First-principles data

Q: What does HSE06 give for oxygen vacancy with incorporated hydrogen near the interface between amorphous Al2O3 and the amorphous InGa3Zn2O8 beneath it (distance from interface 1 into the amorphous InGa3Zn2O8: 1.1 Å) (remark: one site in one model; the passivant doesn't stay bonded at the defect; this method missed its lab check)?
A: The isotropic hyperfine coupling constant A_iso of the 69Ga nucleus with the most spin density, charge state +2 is 2985.7 MHz.

Task: estimate the transition-state theory on r²SCAN+rVV10 result for the reaction BH2* → BH* + H* (decomposition of an adsorbed fragment; the group's H moves to a surface Si atom that is three or more bonds from its site, and its B atom bonds to a surface Si atom that is two bonds from its site) at the two atoms of one dimer (Si-BH2 and Si-H) on otherwise clean Si0.5Ge0.5(001)-2×1, strained to the lattice of Si (−2.0%) (2.36 nm² cell) (remark: this method missed its lab check on barriers; a state with two lone dangling bonds may have a lower, spin-polarized form; one random arrangement of the alloy; the surface rearranged as it relaxed).
Answer: base-10 logarithm of the barrier-crossing rate constant in s⁻¹ at 400 °C -2.3, base-10 logarithm of the barrier-crossing rate constant in s⁻¹ at 600 °C 1.4, base-10 logarithm of the barrier-crossing rate constant in s⁻¹ at 800 °C 3.7 and base-10 logarithm of the barrier-crossing rate constant in s⁻¹ at 1000 °C 5.3

Task: estimate the HISS result for the Cu(i) defect in alpha-quartz SiO2 in P3221 (net magnetization 1 μB (q = 0), 0 μB (q = -1), metastable geometry for q = -1) (remark: one charge is never the lowest (negative U); such barriers missed their lab check, and real ones can be far lower).
Answer: classical activation energy for electron capture at charge 0, from the CC diagram 0.07 eV and Marcus activation energy for electron capture by the defect in charge state 0 0.07 eV

Q: What does transition-state theory on r²SCAN+rVV10 give for the reaction [CH3O3S]* + Hf(NMe2)4 → NMe2* + [CH3O3S]Hf(NMe2)3* (Hf(NMe2)4 = tetrakis(dimethylamido)hafnium) at a full inhibitor layer of methanesulfonic acid (bound by MeSO3H → CH3SO3* + ½ H2; 5.4 per nm²) on bare (111) face of copper (surface cell area 1.48 nm², p = 10 Pa) (remark: not checked against measurements; a lower path may exist; a surface atom is drawn up, over an unknown barrier; includes a rearrangement of the surface; no saddle was found; the product can fall back, so it assumes a further step that takes 1 s; the products lie above the transition state; the reference layer relaxed to a lower form; with estimated vibrations)?
A: The log10(net TOF / s⁻¹) at 150 °C, without competing reactions is -17.2, the log10(net TOF / s⁻¹) at 250 °C, without competing reactions is -17.4 and the log10(net TOF / s⁻¹) at 350 °C, without competing reactions is -17.6.

Q: What does DD-PBE0 on HSE06 geometries give for the V(Y) defect in cubic Y2O3 in Ia-3 (charge +1, spin 1, on the Y site with 6 O at a mean 2.28 Å, about C1 symmetry, nucleus: O with 3 Y at 2.15 to 2.23 Å, 3.14 Å from the atom with the most spin) (remark: the state is in doubt; the sign means little, as η is near 1)?
A: The e²qQ/h for ¹⁷O is 0.99 MHz.

Q: What does HSE06 on r²SCAN geometries give for an O atom (of a hydroxyl; neighbours In at 2.13 Å (which has 6 O), In at 2.25 Å (6 O), In at 2.34 Å (6 O); H at 1.008 Å; 1.01 Å from the defect) at interstitial H (charge +1; as a hydroxyl; nearest metals Zn at 2.2 Å, In at 2.6 Å, In at 2.7 Å, In at 2.8 Å and In at 2.9 Å) in a-In–Ga–Zn–O with cation ratio In:Ga:Zn = 10:1:1 (remark: such values missed their lab check; a learned potential made the glass)?
A: The ¹⁷O quadrupole coupling C_Q (eQV_zz/h) is -3.96 MHz and the asymmetry parameter η of the electric field gradient tensor is 0.70.

Q: What does scalar-relativistic MP2 give for an isolated pair of neutral N and Re atoms (lowest electronic state found, relative to the separate atoms) (remark: not checked against measurements)?
A: The interatomic potential at 0.2 Å is 8251.4 eV, the interatomic potential at 0.25 Å is 5048.7 eV, the interatomic potential at 0.3 Å is 3286.9 eV, the interatomic potential at 0.35 Å is 2201.8 eV, the interatomic potential at 0.4 Å is 1515.1 eV and the interatomic potential at 0.45 Å is 1073.5 eV.

Task: estimate the ωB97M-V//PBE0-D3(BJ) result for the gas-phase reaction IrCl(CO)2 → Ir(CO)2 + Cl (remark: not checked against measurements; spin-orbit coupling is treated only roughly).
Answer: enthalpy of bond dissociation at 298 K 365.7 kJ mol⁻¹, reaction Gibbs free energy at 298 K and 1 bar 330 kJ mol⁻¹, reaction Gibbs free energy at 500 K and 1 bar 306 kJ mol⁻¹ and reaction Gibbs free energy at 700 K and 1 bar 281 kJ mol⁻¹

Q: What does optB88-vdW//rev-vdW-DF2 give for the reaction of adsorbed cyclo[CCHCHCH(O)CHCH] with adsorbed O to adsorbed cyclo[CCCHCH(O)CHCH] and OH on Mo(110) (remark: not checked against measurements)?
A: The reaction energy E_rxn, non-interacting separate adsorbates is 0.56 eV.

Task: estimate the binary-encounter-Bethe (BEB) theory on Hartree-Fock orbitals with an ωB97M-V threshold result for gaseous Pb(OH) (name: hydroxolead) (remark: not checked against measurements; too low, as an outer core shell is left out).
Answer: 8 eV total electron ionisation (EI) cross-section 0.258 Å², 10 eV total electron ionisation (EI) cross-section 0.801 Å², 12 eV total electron ionisation (EI) cross-section 1.29 Å², 15 eV total electron ionisation (EI) cross-section 2.17 Å², 20 eV total electron ionisation (EI) cross-section 3.49 Å² and 30 eV total electron ionisation (EI) cross-section 5.07 Å²

Q: What does RPBE//rev-vdW-DF2 give for hydrogen atom transfer from adsorbed BH2N(C(CH3)(NCH(CH3)2))(CH(CH3)2) to the Co(0001) surface leaving adsorbed BHN(C(CH3)(NCH(CH3)2))(CH(CH3)2)?
A: The saddle-point energy with respect to the gaseous reactant is 0.99 eV.

Task: estimate the PBE0-D3(BJ) on r²SCAN+rVV10 geometries result for the reaction Ga-O + HF → Ga-F + H-O of one molecule with one Ga-O bond in InGaZnO4 (amorphous) (at one 1.89 Å bond selected for low product energy, attacked Ga coordinated by 5 O, leaving O by 2 Ga and 1 Zn, its other bonds at 96° and 149° to the breaking bond) (remark: a learned potential made the glass; the molecule falls apart with no barrier; the attacked bond doesn't fully break).
Answer: calculated zone-centre energy gap of the cell at the product geometry 3.32 eV

Q: What does r²SCAN give for a freestanding 0.54 nm (010) film of Si1 Ti1 in Pnma (3-atomic-layer-thick film) (remark: this method missed its lab check on elements' work functions)?
A: The workfunction ϕ is 4.11 eV.

Task: estimate the PBEsol + Kubo-Greenwood result for Al randomly substituted for Mo in Mo2 N1 in I41/amd (18% of Mo sites, equivalent to 12.0 per 100 total lattice sites, no thermal vibrations, isotropic average) (remark: not checked against measurements; the perfect host distorts too; even the perfect host changes shape in PBEsol, so it may not keep this structure).
Answer: residual resistivity ρ0 137 micro-ohm cm and specific residual resistivity of the defects ρ0/c 11 μΩ cm per % of sites

Task: estimate the ωB97X-D3(BJ) result for gaseous Si(OH)3(cyclo[CHCHCHCHCH]).
Answer: dipole moment 0.96 D

Task: estimate the r²SCAN+rVV10 result for a 4-layer stack of MoSe2 in AbA CaC AcA CbC stacking (sites lettered from the bottom, anions in capitals) (remark: not checked against measurements).
Answer: Γ-point valence band edge referenced to the upper vacuum level -5.286 eV, wavefunction weight on layer 1 from the bottom at the valence band edge Ev 12 %, wavefunction weight on layer 2 from the bottom at the valence band edge Ev 38 %, wavefunction weight on layer 3 from the bottom at the valence band edge Ev 38 %, wavefunction weight on layer 4 from the bottom at the valence band edge Ev 12 % and E_CBM at wave vector 0.56 × ΓK w.r.t. the vacuum above the top surface -4.164 eV

Q: What does r²SCAN+rVV10 with PBEsol's Born charges and ε∞ give for rutile TiO2 with 1 Be for Ti and 2 interstitial H in 16 formula units (lowest arrangement found, stress-free, space group P1, the ideal rutile cell's axes a ≤ b, single domain at 0 K and fixed strain) (remark: this method missed its lab check; the rutile cell is partly reconstructed; the rutile cell can't hold a distortion that may lower it; the cell is polar, so this may be a frozen ferroelectric's response; undoped rutile TiO2 comes out much too soft)?
A: The orientationally averaged static dielectric constant is 129, the a-axis static dielectric constant is 89.9, the static dielectric constant along b is 99.7 and the c-axis static dielectric constant is 196.

Q: What does HSE06 ΔSCF on r²SCAN+rVV10 geometries give for a surface Si atom (bonded to H and 2 Si, and to O of the adsorbate; 1.4 Å below the adsorbate-free surface's top heavy atom) beside reacted MeSO3H (split into CH4O2S (with no bond to the surface) and O (on Si)) on silicon (100) surface (2×1) whose dimers each carry one hydrogen atom and one OH group, with all the groups on the same side of the row (θ = 0.85 nm⁻²) (remark: its lab check passed, but had no case like this; other products may be lower)?
A: The EB(Si 2p3/2) (adsorbate-free surface E_vac = 0, calibrated to one experimental line) is 104.78 eV and the Si 2p3/2 binding energy shift relative to the substrate peak is 1.10 eV.

Task: estimate the r²SCAN ΔSCF on r²SCAN+rVV10 geometries result for a surface Hf atom (bonded to 6 O, and to N of the adsorbate; 3.2 Å below the adsorbate-free surface's top heavy atom) beside intact adsorbed SiMe2(NMe2)2 on a-HfO2 (6.7 OH/nm²) (θ = 0.84 nm⁻²) (remark: its lab check passed, but had no case like this; one small patch, and a learned potential made the glass; less sure for a transition metal in a compound).
Answer: Hf 4f7/2 binding energy shift relative to the substrate peak 0.27 eV, Hf 4f7/2 core-level shift excluding final-state screening, relative to the same line of the substrate 0.27 eV and final-state relaxation term in BE(Hf 4f7/2) − BE(substrate Hf 4f7/2) 0.00 eV

Q: What does optB86b-vdW give for monolayer WS2 on a polar monolayer of CuGaP2Se6 (2×2 on 1×1 cells, the polar layer strained to fit, the polar layer's dipole away from WS2, which lies on its side without the Cu) (remark: not checked against measurements)?
A: The valence band discontinuity (Ev of WS2 minus Ev of the polar layer) is -0.055 eV, the valence band maximum of WS2 relative to the vacuum level below the polar layer is -5.548 eV, the conduction band edge difference (WS2 minus polar layer) is 0.944 eV and the conduction band edge Ec of WS2 with respect to the vacuum level beneath the polar layer is -3.651 eV.

Q: What does HSE06+rVV10 on r²SCAN+rVV10 geometries give for one Zn atom on suspended single-layer h-BN with a 21.8° tilt GB made of 5-7 rings, N-N bonded (relaxed adsorption geometry, approach from above, periodic sheet of 96 atoms) (remark: the cell has a second, opposite boundary)?
A: The energy of the highest occupied state referenced to the atom-side vacuum level is -6.01 eV and the E_LUMO − E_vac (atom side) is -1.84 eV.

Task: estimate the PBE0-D3(BJ) result for the gas-phase reaction InI3 + NH3 → InI2(NH2) + HI (remark: not checked against measurements).
Answer: 298 K reaction enthalpy 129.3 kJ mol⁻¹ and ΔrS(298 K, 1 bar) 18 J/(mol K)

Task: estimate the HSE06-D3(BJ)//r²SCAN+rVV10 result for the reaction SiH2Cl2(g) → SiHCl2* + H* (dissociative adsorption) at the two atoms of one dimer (bare Ge and bare Ge) on biaxially strained (+1.5%) clean Ge(001)-(2×1) (surface cell area 2.64 nm²) (remark: not checked against measurements).
Answer: adsorption energy before reaction (negative if bound) -0.62 eV and energy change on going from the separated reactants to the product -1.80 eV

Task: estimate the ωB97M-V/SMD//B3LYP-D4 result for the aqueous cleavage of the Sn-O bond of Sn(OH)3-OIn(OH)2(H2O) (a cluster model of an oxide of In, Ga, Zn or Sn, such as IGZO or ITO) by HF (extra explicit waters: 3, etchant: 1 M, path: new group binds to the metal first) (remark: this method missed its lab check; the change with temperature is unreliable; the metal has fewer neighbors than in many solids, so may react far more easily than its film; the metal may hold too few waters; ωB97M-V's barriers on metals are below measured ones; forms with a further bridge, which can be much lower, were left out).
Answer: free energy of activation ΔG_act (80 °C, max. rise from reactants or any prior minimum) 53.5 kJ mol⁻¹ and per-bond log10 TST rate (rate in s⁻¹) for 1 M etchant at T = 80 °C 4.9